Simulation summary

Compound  Space group  Method  Remark  Formation energy [eV per atom]
Al6PAs5  Pm  SCAN  doubtful: it includes the strain energy of another functional's geometry  -0.63